Simulation summary

- cadmium monosulfide (R3m, No. 160): r2SCAN+rVV10 rms displacement at 298 K (Cd, c) 0.145 Å, rms displacement at 298 K (Cd, perpendicular to c) 0.136 Å, rms displacement at 298 K (S, c) 0.129 Å, rms displacement at 298 K (S, perpendicular to c) 0.123 Å
- Cu2HgSnTe2Se2 (C2): r2SCAN+rVV10 rms displacement at 298 K (Se, a) 0.110 Å, rms displacement at 298 K (Se, b) 0.117 Å, rms displacement at 298 K (Se, c) 0.116 Å
- Ba1 Be1 F1 O4 P1 (Cc, No. 9): r2SCAN rms displacement at 298 K (P, a) 0.076 Å, rms displacement at 298 K (P, b) 0.076 Å, rms displacement at 298 K (P, c) 0.071 Å, rms displacement at 298 K (O, a) 0.099 Å, rms displacement at 298 K (O, b) 0.100 Å, rms displacement at 298 K (O, c) 0.095 Å
- Al2 Se3 Te1 Zn1 (P1, No. 1): r2SCAN+rVV10 rms displacement at 298 K (Zn, a) 0.115 Å, rms displacement at 298 K (Zn, b) 0.113 Å, rms displacement at 298 K (Zn, c) 0.115 Å, rms displacement at 298 K (Al, a) 0.103 Å, rms displacement at 298 K (Al, b) 0.104 Å, rms displacement at 298 K (Al, c) 0.098 Å
- protonated hexatitanate (C2/m, No. 12): r2SCAN rms displacement at 298 K (H, a) 0.109 Å, rms displacement at 298 K (H, b) 0.208 Å, rms displacement at 298 K (H, c) 0.165 Å
- Al2 As2 O7 Sr1 (R32, No. 155): r2SCAN rms displacement at 298 K (Sr, c) 0.096 Å, rms displacement at 298 K (Sr, perpendicular to c) 0.102 Å, rms displacement at 298 K (Al, c) 0.095 Å, rms displacement at 298 K (Al, perpendicular to c) 0.083 Å, rms displacement at 298 K (As, c) 0.092 Å, rms displacement at 298 K (As, perpendicular to c) 0.089 Å
- BaAg2MnS4 (I222): r2SCAN rms displacement at 298 K (Mn, a) 0.181 Å, rms displacement at 298 K (Mn, b) 0.106 Å, rms displacement at 298 K (Mn, c) 0.112 Å, rms displacement at 298 K (S, a) 0.120 Å, rms displacement at 298 K (S, b) 0.121 Å, rms displacement at 298 K (S, c) 0.150 Å
- Cu1 Ge1 Mn2 S4 (I-42m, No. 121): r2SCAN rms displacement at 298 K (Cu, c) 0.142 Å, rms displacement at 298 K (Cu, perpendicular to c) 0.141 Å, rms displacement at 298 K (Mn, c) 0.125 Å, rms displacement at 298 K (Mn, perpendicular to c) 0.127 Å, rms displacement at 298 K (Ge, c) 0.107 Å, rms displacement at 298 K (Ge, perpendicular to c) 0.116 Å
- Na2S4O6·2H2O (C2, No. 5): r2SCAN rms displacement at 298 K (Na, a) 0.167 Å, rms displacement at 298 K (Na, b) 0.126 Å, rms displacement at 298 K (Na, c) 0.150 Å, rms displacement at 298 K (H, a) 0.284 Å, rms displacement at 298 K (H, b) 0.218 Å, rms displacement at 298 K (H, c) 0.310 Å
- Al1 Cu2 In1 S3 Se1 (P1, No. 1): r2SCAN rms displacement at 298 K (Al, a) 0.095 Å, rms displacement at 298 K (Al, b) 0.094 Å, rms displacement at 298 K (Al, c) 0.093 Å, rms displacement at 298 K (Se, a) 0.097 Å, rms displacement at 298 K (Se, b) 0.092 Å, rms displacement at 298 K (Se, c) 0.095 Å
- As1 Mn1 O8 Y2 (I-4m2, No. 119): r2SCAN+U rms displacement at 298 K (Y, c) 0.059 Å, rms displacement at 298 K (Y, perpendicular to c) 0.071 Å, rms displacement at 298 K (Mn, c) 0.055 Å, rms displacement at 298 K (Mn, perpendicular to c) 0.070 Å, rms displacement at 298 K (As, c) 0.053 Å, rms displacement at 298 K (As, perpendicular to c) 0.068 Å
- Mn2Ga2S5 (P-3m1): r2SCAN+rVV10 rms displacement at 298 K (Ga, c) 0.098 Å, rms displacement at 298 K (S, c) 0.095 Å